Computed values

crystal  case  theory  remark  ¹⁷O quadrupolar coupling constant C_Q [MHz]
non-crystalline InGaZnO4 formed by cooling at 3 kelvin per picosecond  O atom (bonded to 4 Zn at 1.89 to 2.10 Å), melt-quench model no. 5, without defects  r2SCAN with semicore states  such values missed their lab check; a learned potential made the glass  -1.67